compound, system, method, remark, classical turning point at 1 eV [Å], classical turning point at 3 eV [Å], classical turning point at 10 eV [Å], classical turning point at 30 eV [Å], classical turning point at 100 eV [Å], classical turning point at 300 eV [Å]
isolated system of one neutral germanium atom and one neutral arsenic atom, "collision: head-on, energy: CM frame, electronic state: lowest found", scalar-relativistic Hartree-Fock, not checked against measurements, 1.851, 1.739, 1.532, 1.298, 1.023, 0.805